Computed values

SevenNet-l3i5 (machine-learned potential) run on MoN₄TiV₂ in No. 156, 4% unlike-species pairs, P3m1 ordering finished: E_form = -1.02 eV atom⁻¹
DFT (PBE) run on CoPt₂Si₄Zr in No. 6 finished: computed energy band gap = 0.00 eV
DFT (PBEsol) run on CoCs₂Se₂ in No. 72, (100) in-plane biaxial strain of -1.6% (remark: not the ground state) finished: magnetization M = 0.60 μ_B/atom
PET-OMAD-S (machine-learned potential) run on AuPtSn₈ in No. 21, under biaxial strain of +2.4% in the (010) plane, other dimensions fixed finished: strain energy = 11.61 meV per atom, avg. in-plane stress (+ = tension) = 3.046 GPa
rev-vdW-DF2 run on Mo₃Se₅Te₃W in No. 156, pressurized to 4 GPa finished: computed energy band gap = 0.26 eV
DFT (r2SCAN) run on HfTa2NbO8 in Imm2, -0.8% biaxial strain in the (100) plane finished: electronic DOS in a window of about ±0.4 eV centered on the Fermi energy = 0.276 states/eV per atom, strain energy = 2.736 meV per atom, avg. in-plane stress (+ = tension) = -4.535 GPa
DFT (r2SCAN) run on AsGaPSb in No. 160, using the GaAlPAs cell parameters finished: electronic DOS in a window of about ±0.2 eV centered on the Fermi energy = 0.464 states/eV per atom, mean Fermi speed = 7.954 10⁵ m/s
DFT (PBE) run on LuTaO4 in P2/c, +3% biaxial strain in the (001) plane, other dimensions held (remark: doubtful) finished: strain energy = 22.55 meV per atom
HSEsol run on Cd₂Se₄TeZn₃ in No. 44 finished: computed energy band gap = 1.27 eV
DFT (PBE) run on HfN₄VZr₂ in No. 25, ferromagnetic order finished: mean atomic volume = 11.4 A^3/atom
r²SCAN+rVV10 run on Mo₂S₇SeV₂ in No. 6, ε_[001] = -3%, uniaxial finished: computed energy band gap = 0.00 eV
PET-OMat-S (machine-learned potential) run on Hf₃N₆Nb₂Ti in No. 12, ε_[001] = +3%, uniaxial finished: strain energy = 8.813 meV per atom, uniaxial stress (+ tensile, − compressive) = 8.374 GPa